Simulation summary

Crystal, Space group, System, Theory, Remark, Result
zinc-blende ZnS, F4̄3m, "Na(Zn)-V(S) pair, charge -1, atom: Na with 3 S at 2.63 Å and 3 Zn at 3.15 to 3.16 Å, part of the defect", PBEsol ΔSCF on r²SCAN geometries, "such values missed their lab check, which had only other elements", core-level Na 1s binding-energy shift (relative to Na on Zn's site at charge -1) 0.77 eV
quartz (silicon(IV) oxide), P3₂21, "Hf(Si)-Naᵢ pair, charge +1, atom: Na with 6 O at 2.23 to 2.48 Å and 2 Si at 2.81 to 2.87 Å, part of the defect", r²SCAN ΔSCF, "such values missed their lab check, which had only other elements", core-level Na 1s binding-energy shift (relative to interstitial Na at charge +1) 0.01 eV; initial-state part of the Na 1s shift (relative to interstitial Na at charge +1) 0.03 eV; final-state (screening) part of the Na 1s shift (relative to interstitial Na at charge +1) -0.02 eV